Computed values

Calculations on YPb2TaO6 (space group Amm2) (under uniaxial strain of +4.5% in the [010] direction, other dimensions fixed) with PBE0 yield a computed direct band gap of 4.766 eV.
Calculations on In2GaP3 (space group P3m1) with GW (G0W0 from PBE) yield a computed direct band gap of 1.228 eV.
Calculations on NiHfO3 (space group R3c) (using the NiTiO3 cell parameters) with revPBE yield a computed direct band gap of 1.540 eV.
With PBE0@PBE, we obtain for a sheet of ZnTeMoO6 a computed direct band gap of 5.380 eV.